reaction SiH4* → SiH3* + H* on Si-terminated PtSi(011) (axes b < a < c) precovered with 3.8 CH2CHCH2 per nm², surface cell area 1.58 nm²
functional: r2SCAN+rVV10//rev-vdW-DF2
remark: the same calculation in rev-vdW-DF2 missed its lab check on clean surfaces' barriers; the barrier may be too low, as DFT didn't follow the whole path; it binds differently on the clean surface
energy of the transition state less that on the clean surface, both relative to the gas: 0.22 eV

wurtzite BeO (space group P6₃mc, #186), vacancy–hydrogen defect pair (V(O)–Hᵢ), charge -3, C1 symmetry, atom: the defect's H, with 2 Be as neighbours
functional: r2SCAN meta-GGA
bond angle Be-H-Be: 86 degrees

H_Si in ZrSi₂(021) (Si-terminated, top-plane site), axes c < a < b, H sits at the side of the vacancy, whose formation is included
functional: r2SCAN+rVV10 on rescaled rev-vdW-DF2 geometries
remark: the same calculation in rev-vdW-DF2 missed its lab check on pure metals
substitution energy (H taken from gaseous ½ H2, Si returned to solid Si): -0.18 eV
segregation energy (from the like site 5.6 Å deep, negative if this site is favored): -1.70 eV

monolayer PtSe2 on a polar monolayer of CuBiP2Se6, √3×√3 on 1×1 cells, rotated by 30°, the polar layer strained to fit, the polar layer's dipole away from PtSe2, which lies on its side without the Cu
functional: r2SCAN+rVV10
remark: not checked against measurements
valence band maximum relative to the vacuum above (at 0.47 of the way from Γ to M in the supercell's folded zone): -5.852 eV
share of the valence band maximum on layer 1 from the bottom: 54 %
share of the valence band maximum on layer 2 from the bottom: 46 %
conduction band minimum relative to the vacuum above (at 0.71 of the way from Γ to K in the supercell's folded zone): -4.402 eV
share of the conduction band minimum on layer 1 from the bottom: 9 %
share of the conduction band minimum on layer 2 from the bottom: 91 %

CoCp(CO)2 adsorbed on fluorinated bixbyite In2O3(111), with 3.4 bridging F per nm², coverage 0.56 per nm², intact
functional: r2SCAN+rVV10
shortest bond from adsorbate O to surface In: 2.58 Å
largest change in Co-C bond length on adsorption: 0.017 Å
largest change in C-C bond length on adsorption: -0.013 Å

A-type La₂O₃, native oxygen interstitial (Oᵢ), total magnetization (μB): 0 for q = 0, 1 for q = -1, metastable minimum for q = -1
functional: HSE06 hybrid DFT
remark: one charge is never the lowest (negative U); the host also self-traps holes; such energies were too low in their lab check
vertical emission energy if radiative (hole capture at charge -1): 3.94 eV

the reaction Ir(EtCp)(chd)* → Ir(EtCp)* + chd* on Ir(111) precovered with 5.0 O per nm², 1.61 nm² cell, chd: 1,3-cyclohexadiene
functional: optB88-vdW//rev-vdW-DF2
remark: the same calculation in rev-vdW-DF2 missed its lab check on clean surfaces' barriers; the path may rise further; any barrier to entering the layer is left out; only an estimate, as no saddle converged
energy of the transition state relative to the gas-phase reactant: -1.38 eV

ordered Sc₀.₁₂₅Al₀.₈₇₅N (space group Cm, #8), interstitial silver atom (Agᵢ), ordered alloy
functional: r2SCAN with HSE06 band edges
remark: a lower state may be missing; a further charge may be stable; a charge may not be stable; the carriers may be the host's own
highest stable charge: 3 e